{"formula": "Ta2Si2CGe3", "sg": "Cmm2", "xc": "r²SCAN+rVV10", "density of states within about 0.2 eV of the Fermi energy [states/eV per atom]": 0.536}
{"formula": "tetragonal dihafnium silicide", "sg": "I4/mcm, no. 140", "case": "+1.5% uniaxial strain along [100]", "xc": "WC", "density of states within about 0.2 eV of the Fermi energy [states/eV per atom]": 0.416}
{"formula": "rhombohedral Nb2CSe2", "sg": "R-3m, no. 166", "xc": "r²SCAN+D3(BJ)", "density of states within about 0.2 eV of the Fermi energy [states/eV per atom]": 0.209}
{"formula": "tetragonal V2RhPt", "sg": "P4/mmm, no. 123", "xc": "AM05", "density of states within about 0.2 eV of the Fermi energy [states/eV per atom]": 0.955, "Fermi velocity averaged over the Fermi surface [10⁵ m/s]": 3.840}
{"formula": "Zr2GeC MAX phase", "sg": "P63/mmc, no. 194", "xc": "MS-PBEl", "density of states within about 0.2 eV of the Fermi energy [states/eV per atom]": 0.354}
{"formula": "trigonal Hf3ZrO2Te2", "sg": "P3m1, no. 156", "xc": "GGA-PBEsol", "density of states within about 0.2 eV of the Fermi energy [states/eV per atom]": 0.549, "polycrystalline shear modulus in the Voigt-Reuss-Hill approximation [GPa]": 51.85, "VRH Young's modulus [GPa]": 137.7, "stiffness matrix element C11 [GPa]": 188.8, "stiffness matrix element C12 [GPa]": 97.88, "stiffness matrix element C13 [GPa]": 94.93}
{"formula": "trigonal TaMoSi2C4", "sg": "P3m1, no. 156", "xc": "GGA-PBEsol", "density of states within about 0.2 eV of the Fermi energy [states/eV per atom]": 0.402}
{"formula": "trigonal W2PtCo2Si4", "sg": "P3m1, no. 156", "xc": "optB86b-vdW", "density of states within about 0.2 eV of the Fermi energy [states/eV per atom]": 0.523}
{"formula": "orthorhombic NbRh", "sg": "Cmmm, no. 65", "xc": "SOGGA", "density of states within about 0.2 eV of the Fermi energy [states/eV per atom]": 0.889, "Fermi velocity averaged over the Fermi surface [10⁵ m/s]": 4.028}
{"formula": "hexagonal Ti4PbC2Se", "sg": "P-6m2, no. 187", "xc": "GGA-PBEsol", "density of states within about 0.2 eV of the Fermi energy [states/eV per atom]": 0.455}
{"formula": "orthorhombic CaGd3Se4", "sg": "Cmmm, no. 65", "xc": "WC", "remark": "not the ground state", "density of states within about 0.2 eV of the Fermi energy [states/eV per atom]": 1.137, "spin polarization near the Fermi level [%]": -67.69, "largest single-site spin moment (m_max) [μB]": 6.817}
{"formula": "monoclinic NbTa4Mo", "sg": "C2/m, no. 12", "xc": "HSE", "density of states within about 0.2 eV of the Fermi energy [states/eV per atom]": 0.819}
{"formula": "monoclinic AsAl3N3Sb", "sg": "Cm, no. 8", "case": "on the lattice of InAl3N3Sb", "xc": "HISS", "density of states within about 0.2 eV of the Fermi energy [states/eV per atom]": 0.051}
{"formula": "tetragonal Mn3FePd4", "sg": "P4/mmm, no. 123", "xc": "GGA-PBEsol", "remark": "not the ground state", "density of states within about 0.2 eV of the Fermi energy [states/eV per atom]": 0.632, "spin polarization near the Fermi level [%]": -55.50, "largest single-site spin moment (m_max) [μB]": 3.806, "E_MCA (positive: easy axis, negative: easy plane) [meV/atom]": 0.060, "magnetocrystalline anisotropy constant K (K > 0 for an easy axis) [MJ/m³]": 0.681, "orbital part of the moment on the most strongly magnetic element [μB]": 0.009}
{"formula": "tetragonal FeCoAl2", "sg": "P4/mmm, no. 123", "xc": "PBEsol+SOC", "density of states within about 0.2 eV of the Fermi energy [states/eV per atom]": 0.743, "largest single-site spin moment (m_max) [μB]": 0.546, "maximum absolute m_orb over all atomic sites [μB]": 0.031}
{"formula": "B20 manganese monosilicide", "sg": "P213, no. 198", "case": "+0.5% uniaxial strain along [001]", "xc": "r²SCAN", "density of states within about 0.2 eV of the Fermi energy [states/eV per atom]": 0.254, "spin polarization near the Fermi level [%]": -47.15, "largest single-site spin moment (m_max) [μB]": 2.270, "measured": "unstrained MnSi (B20, P213): ordered moment = 0.4 μB (for Mn, approximate, helical ordered state)"}
{"formula": "cubic Laves phase ZrNi2", "xc": "WC", "density of states within about 0.2 eV of the Fermi energy [states/eV per atom]": 1.051}
{"formula": "Au4InSb3", "sg": "Cmmm", "xc": "SCAN", "density of states within about 0.2 eV of the Fermi energy [states/eV per atom]": 0.457}
{"formula": "rhombohedral GaBiC", "sg": "R-3m, no. 166", "case": "on the lattice of GaBiO", "xc": "rev-vdW-DF2", "density of states within about 0.2 eV of the Fermi energy [states/eV per atom]": 0.515}
{"formula": "rhombohedral BaMgAgGa", "sg": "R3m, no. 160", "xc": "GGA-PBEsol", "density of states within about 0.2 eV of the Fermi energy [states/eV per atom]": 0.637, "Fermi velocity averaged over the Fermi surface [10⁵ m/s]": 3.493}
{"formula": "B1 chromium monocarbide", "case": "-2% biaxial strain in the (001) plane", "xc": "WC", "density of states within about 0.2 eV of the Fermi energy [states/eV per atom]": 1.014, "Fermi velocity averaged over the Fermi surface [10⁵ m/s]": 3.224}
{"formula": "tetragonal Hf5N4", "sg": "I4/m, no. 87", "xc": "r²SCAN", "remark": "doubtful: the k-mesh, or the interpolation on it, may be too coarse", "density of states within about 0.2 eV of the Fermi energy [states/eV per atom]": 0.410}
{"formula": "trigonal In3GaN3Sb", "sg": "P3m1, no. 156", "case": "+1.5% uniaxial strain along [0001]", "xc": "N12", "density of states within about 0.2 eV of the Fermi energy [states/eV per atom]": 0.201}
{"formula": "HfTiRuNi", "sg": "P4mm", "xc": "r²SCAN", "density of states within about 0.2 eV of the Fermi energy [states/eV per atom]": 0.789, "Fermi velocity averaged over the Fermi surface [10⁵ m/s]": 3.367}